Calculated properties

## AsPSe₄Y₆ in C2/m
HSE12s results
calculated bandgap energy: 0.00 eV